Within DFT (LDA), TiTlCsF$_6$ (P3m1) (remark: doubtful: it relaxed to a cell whose proportions differ from the given one's by over 8%) is found to have a hole effective mass (harmonic mean over directions) of 2.260 m_e and a mixing energy relative to Tl$_2$TiF$_6$ and Cs$_2$TiF$_6$ in the P$\bar{3}$m1 structure of 8.824 meV per atom.
A freestanding sheet of P (under +0.8% of biaxial strain in its plane) was studied in DFT (PBE), where its a equals 3.326 Å, its unit-cell edge length b equals 4.660 Å and its geometric thickness (center to center of the outermost atoms) equals 2.106 Å.